DFT results

Within r2SCAN+rVV10, the (100) surface of half-Heusler MgAuSn [F-43m] is found to have a vacuum work function of 4.3 eV. Within r2SCAN+U+rVV10, TiNi7O16 [P-3m1] is found to have a B0 of 81 GPa. LiZnAsO4 [R3] was studied in r2SCAN+rVV10, where its B0 equals 81 GPa. Within DFT-r2SCAN, the (010) facet of Al2BaTe2Se2 [Cccm] is found to have a γ_surf of 0.3 J/m². BiIn3Se2 [I4/mmm] was studied in r2SCAN+rVV10, where its mean atomic volume equals 27 Å^3/atom. Within DFT-HSE06, Ga8SrGe3Br32 [C2/m] is found to have a computed band gap of 3.6 eV. The (10-12) facet of PdCeAs [P63/mmc] was studied in r2SCAN+rVV10, where its γ_surf equals 1.2 J/m². The (30-1) facet of ordered ZnSnAs1.5P0.5 [C2] was studied in DFT-r2SCAN, where its γ_surf equals 0.7 J/m². Within DFT-r2SCAN, Mo3W4 [I4/mmm] is found to have a mean atomic volume of 16 Å^3/atom. Within r2SCAN+U, MnCeLi2O4 [I-4m2] is found to have a total magnetic moment per atom of 0.0 Bohr magnetons per atom. Within DFT-HSE06, V2CuO6 [P-1] (remark: the magnetic order is undecided) is found to have a total magnetic moment per atom of 0.1 Bohr magnetons per atom. Within r2SCAN+rVV10, the (010) facet of SbAsS3 [P21/c] is found to have an ionization energy of 5.9 eV. Pd5Tb2Ge2 [P4/mmm] was studied in DFT-r2SCAN, where its modulus of rigidity (G) equals 48 GPa and its Young's modulus equals 129 GPa. Within DFT-HSE06, Bi2GeS4 [R3m] is found to have a computed minimum direct energy gap of 0.68 eV and a computed electronic band gap Eg with SOC included of 0.10 eV. L21 GaNi2Sc was studied in DFT-r2SCAN, where its total magnetic moment per atom equals 0.0 Bohr magnetons per atom. TaCuO3 [C2/m] was studied in r2SCAN+rVV10, where its formation enthalpy equals -2.3 eV atom⁻¹.